formula & symmetry & system & functional & result \\
\hline
Co$_8$Si & I4/mmm & - & r2SCAN & adhesion work on the Ru(0001) surface (r2SCAN meta-GGA) 4.14 J m-2 \\
Pr$_3$NiTe & P2$_1$/m & - & r2SCAN & adhesion work on the Ru(0001) surface (r2SCAN meta-GGA) 2.21 J m-2; interfacial energy with Ru(0001) (r2SCAN) 1.13 J m-2; adhesion-to-cohesion ratio for contact with ruthenium (0001) at the r²SCAN level 0.393 \\
Zr$_5$MoZn$_4$ & P4/mmm & partner: Ru(0001), face: (1 1 0) & r2SCAN & adhesion work on the Ru(0001) surface (r2SCAN meta-GGA) 4.36 J m-2; adhesion-to-cohesion ratio for contact with ruthenium (0001) at the r²SCAN level 0.775; interfacial energy with Ru(0001) (r2SCAN) 0.32 J m-2 \\
Co$_4$Al$_5$Si & C2/m & - & r2SCAN & adhesion work on the Ru(0001) surface (r2SCAN meta-GGA) 4.01 J m-2; interfacial energy with Ru(0001) (r2SCAN) 0.72 J m-2; adhesion-to-cohesion ratio for contact with ruthenium (0001) at the r²SCAN level 0.713 \\